{"formula": "rutile SnO2", "sg": "P42/mnm", "case": "N on O's site next to interstitial H, charge +1, spin 1/2, about Cs symmetry, nucleus: Sn with 5 O at 2.03 to 2.07 Å and 1 N at 2.13 Å, 2.13 Å from the atom with the most spin", "xc": "DD-PBE0 on HSE06 geometries", "remark": "a lower, rearranged state exists; the isotropic part lacks core polarization", "isotropic component of the tin-119 hyperfine tensor [MHz]": 263, "axial component b of the tin-119 hyperfine tensor (A∥ = A_iso + 2b) [MHz]": 8.60}